[r²SCAN] Na2AuBi (Cmcm, #63): Bader charge of Au = -0.71 e